Calculated properties

With GGA-PBE, we obtain for tetragonal LaC2 (I4/mmm) (+1.6% uniaxial strain along [001]) a density of states within about 0.2 eV of the Fermi energy of 0.361 states/eV per atom, a mean Fermi speed of 6.945 10⁵ m/s, an E_strained − E_unstrained of 4.287 meV per atom and a uniaxial tensile stress (negative in compression) of 4.800 GPa.
Calculations on CoSc3C4 (No. 71) (-2% uniaxial deformation along [100]) with SCAN yield a density of states within about 0.2 eV of the Fermi energy of 0.350 states/eV per atom.
Calculations on nickel monosilicide (No. 59) ((001) biaxial strain, ε = -0.75%) with r²SCAN yield a density of states within about 0.2 eV of the Fermi energy of 0.268 states/eV per atom and a mean Fermi speed of 6.076 10⁵ m/s.
With LDA, we obtain for MoTaAs2Cl2 (No. 8) (+2.4% uniaxial deformation along [001]) a density of states within about 0.2 eV of the Fermi energy of 0.505 states/eV per atom.
Calculations on ordered Sn0.25Si0.25Ge0.5 (No. 115) ((100) biaxial strain, ε = +1.5%) with RPBE yield a density of states within about 0.2 eV of the Fermi energy of 0.030 states/eV per atom.
With GGA-PBEsol, we obtain for NbRuSr2O6 (No. 87) ((001) biaxial strain, ε = -4.5%) a density of states within about 0.2 eV of the Fermi energy of 0.299 states/eV per atom, a spin polarization near the Fermi level of -82.44 % and a max. atomic spin moment ms of 0.556 μ_B.
Calculations on Sn4Pt (No. 68) ((001) biaxial strain, ε = +1.5%) with GGA-PBE yield a density of states within about 0.2 eV of the Fermi energy of 0.344 states/eV per atom.
With GGA-PBE, we obtain for Ru2NbTi (No. 123) a density of states within about 0.2 eV of the Fermi energy of 0.799 states/eV per atom and a mean Fermi speed of 3.390 10⁵ m/s.